Computed values

crystal  symmetry  theory  remark  result
C9H7CrNO3  P-1  r2SCAN+rVV10  -  occupation n_2p per N atom 4.1; N 2p-band center vs. VBM (occupied states) -6.09 eV; occupation n_1s per H atom 0.6; H 1s-band center vs. VBM (occupied states) -7.19 eV; occupation n_3d per Cr atom 5.3; Cr 3d-band center vs. VBM (occupied states) -1.40 eV
SrSe2F10  C2/c  r2SCAN+rVV10  -  average volume of strontium atoms by Bader partitioning 16.4 Å^3; average volume of selenium atoms by Bader partitioning 11.6 Å^3; average volume of fluorine atoms by Bader partitioning 12.9 Å^3
Hf2ZnAl  Amm2  r2SCAN  -  Hf 5d projected DOS at the Fermi level (states/eV per Hf atom) 0.95; Zn 3d projected DOS at the Fermi level (states/eV per Zn atom) 0.023; Al 3p projected DOS at the Fermi level (states/eV per Al atom) 0.20
CaSnSe₃  R3̄  r2SCAN+rVV10  -  NN Sn–Se separation 2.69 Å; NN Ca–Se separation 2.88 Å
Ba11Bi9O30  P-1  r2SCAN  -  average Ba Bader charge 1.60 e; average Bi Bader charge 2.30 e; average O Bader charge -1.27 e
Ca₂Ni₃AlGe₄  P4̄m2  r2SCAN  -  absorption cross section per particle volume (C_abs/V) for a small sphere immersed in water, 400 to 700 nm 21 μm²/μm³; absorption cross section per particle volume (C_abs/V) for a small sphere immersed in water, 700 to 1350 nm 7.2 μm²/μm³
Sc₆NbO₁₂  R3̄  r2SCAN  -  magnetic moment per atom 0.05 Bohr magnetons per atom
Pb₂PtF₈  C2/m  r2SCAN  -  volume per atom 16.2 Å^3/atom
TaRhSn  F4̄3m  HSE06  -  calculated energy gap 1.62 eV
Sr2Pd12Si7  P-6  r2SCAN  -  absorption cross section per particle volume (C_abs/V) for a small sphere immersed in water, 400 to 700 nm 21 μm²/μm³; absorption cross section per particle volume (C_abs/V) for a small sphere immersed in water, 700 to 1350 nm 5.1 μm²/μm³
Sc₃MgO  Cm  r2SCAN  -  single-crystal elastic constant C44 39.7 GPa; single-crystal elastic constant C55 36.1 GPa; single-crystal elastic constant C66 57.4 GPa; single-crystal elastic constant C15 28.3 GPa; single-crystal elastic constant C25 -17.8 GPa; single-crystal elastic constant C35 7.0 GPa
SrV₃O₇  Pnma  r2SCAN+U  -  average Sr Bader charge 1.69 e; average V Bader charge 2.10 e; average O Bader charge -1.14 e
DyAgSe₂  P2₁2₁2₁  HSE06  4f levels left out  calculated energy gap 2.01 eV
In3AlF6  Fm-3m  r2SCAN  -  average In Bader charge 0.94 e; average Al Bader charge 2.63 e; average F Bader charge -0.91 e
C₁₃H₁₄N₂O₂  P1̄  r2SCAN+rVV10  -  NN H–N separation 1.02 Å; NN C–H separation 1.07 Å; NN C–O separation 1.22 Å; NN C–N separation 1.34 Å
CaCr3(BO3)4  R32  r2SCAN+U  -  shear modulus 80.2 GPa; Young's modulus 210 GPa; lateral contraction ratio ν 0.31; crystallographic density Dx 3.73 g/cm^3; bulk modulus B 171 GPa; universal anisotropy factor AU 1.3